Calculated properties

Nb6CuP2 [P-62m] was studied in MS-PBEl, where its volume per atom equals 15.9 Å^3/atom.

In experiments on undoped YCuO2 (phase not stated), the optical gap is 3.5 eV. Within DFT-r2SCAN, Sc replacing Cu (ScCu) in delafossite YCuO2 [R-3m] (substituted fraction x = 1/7) is found to have a computed widest gap in the density of states around EF of 1.579 eV and a computed E_gap (HOMO-LUMO) of 0.598 eV.

Within DFT-r2SCAN, neutral O in an interstitial position (O_i) in orthorhombic BaAuSn [Imm2] (supercell of 24 atoms) is found to have a largest displacement magnitude among host-lattice atoms of 0.185 Å.

Sn replacing Sb (SnSb) (site 2 of 2) in trigonal Ga6P3AsSb2 [P3m1] (substituted fraction x = 1/6) was studied in PET-OMat-S (machine-learned potential), where its substitution energy E_sub equals 0.52 eV.

The (001) surface plane of monoclinic K2IrCl2Br4 [C2/m] (film thickness 5.8 Å) was studied in DFT-PBEsol, where its surface energy γ equals 0.08 J m-2.

Sc replacing Zr (ScZr) in tetragonal ZrGaAl2 [P4/mmm] (substituted fraction x = 1/8) was studied in DFT-r2SCAN, where its density of states within about 0.4 eV of the Fermi energy equals 0.400 states/eV per atom.

Within DFT-r2SCAN, the (110) surface plane of orthorhombic V2Rh3 [Immm] (film thickness 4.3 Å) is found to have an E_vac − EF of 4.73 eV.

Within PET-OMat-S (machine-learned potential), orthorhombic W3SeS [Cmcm] (remark: doubtful: it includes the strain energy of another functional's geometry) is found to have an E_mix (ref. W3S2 and W3Se2, both I4/mmm) of -3.653 meV per atom.

Within PET-OMat-S (machine-learned potential), Mn2AlSi [P4/mmm] is found to have a bulk elastic modulus of 166 GPa.

Within DFT-HSE06, the (110) surface plane of tetragonal Ag4Zn5Al [P4/mmm] (film thickness 7.9 Å) (remark: doubtful: it includes the strain energy of another functional's geometry) is found to have a surface energy γ of 0.92 J m-2.

Within r²SCAN+SOC, Ge replacing W (GeW) in ω-WB2 (substituted fraction x = 1/16) is found to have a substitution energy E_sub of 4.53 eV.

Within DFT-PBEsol, orthorhombic Pb4Si4Ge5C3 [Imm2] (remark: doubtful: the cell and its end members may not have kept one structure) is found to have an E_mix (ref. PbSiGe2 and PbSiC2, both Amm2) of 95.36 meV per atom.

Pb replacing vanadium (Pb_V) in tetragonal MnV2O4 [I41/amd] (substituted fraction x = 1/8) was studied in DFT-r2SCAN (remark: not the ground state; doubtful: the reference from which the result counts may be unsound), where its substitution energy E_sub equals 4.28 eV.

The (11-20) surface plane of rhombohedral LaAuO [R-3m] (film thickness 10.1 Å) was studied in DFT-HSE06, where its computed band gap equals 1.18 eV.

The (101) surface plane of tetragonal ordered Li2S0.5Se0.5 [P4/mmm] (film thickness 16.7 Å) was studied in DFT-HSE06, where its CBM depth below vacuum equals 1.03 eV.

Within r²SCAN-L, Ni replacing Pd (NiPd) in tetragonal La6Rh4Pd [I-42m] (substituted fraction x = 1/4) (remark: doubtful: it includes the strain energy of another functional's geometry) is found to have a substitution energy E_sub of 0.96 eV.